We ran OFR2 on V6WMo (Amm2) and found that its average DOS within approximately ±0.4 eV of the Fermi level is 1.292 states/eV per atom.